Computed values

DFT (r2SCAN) run on RaSr2S3 in P-3m1 finished: lattice constant a = 4.397 Å, lattice constant c = 10.86 Å
DFT (r2SCAN) run on HfZr₂ in P6/mmm, #191 finished: lattice constant a = 5.008 Å, lattice constant c = 3.127 Å